Calculated properties

orthorhombic gallium orthovanadate (No. 63), vanadium self-interstitial by r2SCAN with HSE06 band edges → E_ZPL (electron capture, initial charge +5) 4.00 eV, lattice relaxation energy for electron capture by the +5 charge state 0.58 eV, average vibrational quantum for electron capture by a centre of charge +5 78 meV, lower bound on the electron–phonon coupling strength (Huang–Rhys S) for electron capture at defect charge +5 7.5, classical NMP barrier (e⁻ capture, initial charge state +5) 4.97 eV, emission peak energy for radiative electron capture in charge state +5 3.41 eV